{"compound": "Na₂AgSn", "space_group": "F4̄3m", "method": "PBEsol", "remark": "without LO-TO splitting", "highest-frequency Γ mode without LO–TO splitting [cm-1]": 194}
{"compound": "Cd3ZnSe4", "space_group": "I-42m", "method": "r²SCAN0", "calculated band gap [eV]": 2.60}
{"compound": "Ga₂Te₄S", "space_group": "C2/m", "method": "r²SCAN+D3(BJ)", "formation energy from the elements [eV per atom]": -0.21}
{"compound": "ZrO2", "space_group": "P42/nmc", "system": "+2% biaxial strain in the (100) plane", "method": "PBEsol", "E_strain [meV atom⁻¹]": 7.099, "mean biaxial stress (tension positive) [GPa]": 5.184}
{"compound": "WRh₄Al₃", "space_group": "P4/mmm", "method": "HSE12+SOC", "calculated band gap [eV]": 0.00}
{"compound": "Hf₂TaV₃N₆", "space_group": "R32", "system": "at the lattice parameters of Hf₂TaNb₃N₆", "method": "PBEsol", "room-temperature resistivity [μΩ-cm]": 99.1}
{"compound": "Mn₃GaC", "space_group": "Pm3̄m", "method": "LDA", "electronic density of states near the Fermi level (within about 0.4 eV) [states/eV per atom]": 1.054, "spin polarisation of the electronic states near the Fermi level [%]": -34.10, "largest local magnetic moment (spin contribution) [μ_B]": 1.916, "experiment": "ordered moment = 1.8 μB (cubic perovskite type, for Mn, 4.2 K, antiferromagnetic state, neutron diffraction)"}
{"compound": "WVCSi", "space_group": "Pmm2", "method": "PBEsol", "minimum optical phonon frequency ω_min at the Γ point (imaginary modes negative) [cm-1]": 120.9, "electron-phonon coupling strength λ": 0.837, "electronic MFP λe (T = 300 K) [nm]": 1.974}
{"compound": "Cs₂NaLiTeSe", "space_group": "I2₁2₁2₁", "method": "optB88-vdW", "remark": "doubtful: it includes the strain energy of another functional's geometry", "energy relative to the composition-weighted average of Cs₂NaLiTe₂ and Cs₂NaLiSe₂ in their P4̄m2 forms [meV atom⁻¹]": 10.57}
{"compound": "MgYScCo₂", "space_group": "I4̄m2", "method": "mBEEF", "calculated band gap [eV]": 0.00}
{"compound": "SrCa3S4", "space_group": "P4/mmm", "system": "+0.75% uniaxial strain along [110]", "method": "HSE06", "calculated band gap [eV]": 3.43}
{"compound": "WFe₃Si₂", "space_group": "P4/mmm", "method": "HSE06", "electronic density of states near the Fermi level (within about 0.2 eV) [states/eV per atom]": 0.258}
{"compound": "Cd₅SSe₃Te", "space_group": "I4mm", "method": "r²SCAN+SOC", "V/N [Å^3/atom]": 23.7}
{"compound": "Cd₃Mg₂S₄Se", "space_group": "R3m", "method": "SG4", "formation energy from the elements [eV per atom]": -0.84}
{"compound": "rocksalt gallium(II) telluride", "space_group": "Fm3̄m", "system": "under biaxial strain of +2.25% in the (001) plane, other dimensions fixed", "method": "PET-MAD-S 1.6 (machine-learned potential)", "minimum optical phonon frequency ω_min at the Γ point (imaginary modes negative) [cm-1]": 19.29}
{"compound": "Ba2LuZrO6", "space_group": "C2/m", "method": "PBEsol", "elastic Debye temperature θD [K]": 334.5}
{"compound": "Ga₂BiSbO₈", "space_group": "Cmmm", "method": "r²SCAN+D4", "formation energy from the elements [eV per atom]": -1.63}
{"compound": "La₃LuO₆", "space_group": "P3m1", "method": "CHGNet 0.3.0 (machine-learned potential)", "V/N [Å^3/atom]": 15.7}
{"compound": "Pb₂AlTaO₆", "space_group": "R3̄", "method": "PBEsol", "elastic Debye temperature θD [K]": 452.4}
{"compound": "In₂NP", "space_group": "R3m", "method": "r2SCAN", "V/N [Å^3/atom]": 20.4}
{"compound": "Ba2CN2BrCl", "space_group": "Cm", "method": "SevenNet-0+D3(BJ) (machine-learned potential)", "isotropic aggregate VS [km s⁻¹]": 1.481, "elastic Debye temperature θD [K]": 168.4}
{"compound": "BaAuInGa2", "space_group": "Imm2", "method": "LDA", "formation energy from the elements [eV per atom]": -0.57}
{"compound": "ReFeCo", "space_group": "P3m1", "method": "PBEsol", "second-order elastic constant C12 [GPa]": 216.5, "second-order elastic constant C13 [GPa]": 125.2, "second-order elastic constant C33 [GPa]": 443.0, "second-order elastic constant C44 [GPa]": 99.01, "largest local magnetic moment (spin contribution) [μ_B]": 1.956, "VRH Poisson's ratio": 0.305}
{"compound": "Pd₂AgAl", "space_group": "P4/mmm", "method": "PBEsol", "V/N [Å^3/atom]": 14.7}
{"compound": "Hf₃CO₂", "space_group": "Immm", "system": "(001) biaxial strain, ε = +2%", "method": "CHGNet 0.3.0 (machine-learned potential)", "minimum optical phonon frequency ω_min at the Γ point (imaginary modes negative) [cm-1]": -142.1}
{"compound": "MgGeSe₂", "space_group": "P3̄m1", "method": "r2SCAN", "a [Å]": 3.923, "c-axis lattice parameter [Å]": 6.573, "calculated density [g/cm^3]": 4.832, "mean NN distance [Å]": 2.775}
{"compound": "MgVI4", "space_group": "R-3m", "method": "r²SCAN+D3(BJ)", "remark": "doubtful", "conduction-band effective mass [m0]": 1.56}
{"compound": "Mg₂AlIn₃Se₈", "space_group": "R3̄m", "method": "r²SCAN+D3(BJ)", "conduction-band effective mass [m0]": 0.35}
{"compound": "Rb2VF4", "space_group": "I4/mmm", "method": "LC-ωPBE", "calculated band gap [eV]": 8.94}
{"compound": "Ag2CdSiS3Te", "space_group": "Cm", "method": "r²SCAN+SOC", "formation energy from the elements [eV per atom]": -0.47}
{"compound": "MgIrCuAl", "space_group": "F4̄3m", "method": "rev-vdW-DF2", "remark": "without LO-TO splitting", "highest-frequency Γ mode without LO–TO splitting [cm-1]": 332}
{"compound": "Zr₅Ga", "space_group": "Cmmm", "method": "PBEsol", "formation energy from the elements [eV per atom]": -0.22}